Computed values

crystal; case; theory; remark; integrated s spin density within the atom's PAW sphere [electrons]
amorphous-phase InGaZnO4; "H atom (neighbours In at 1.81 Å (which has 4 O), In at 1.98 Å (3 O); nearest O at 2.94 and 3.11 Å) at an O vacancy holding one H (charge 0; as H on metal; the missing O was bonded to 2 In and 1 Zn; nearest metals In at 1.9 Å, In at 2.2 Å, Zn at 2.4 Å, Ga at 3.4 Å and Ga at 3.6 Å)"; LAK on r2SCAN geometries; "a learned potential made the glass; it may ionize in a larger cell; this form is never the stable one in HSE06"; 0.007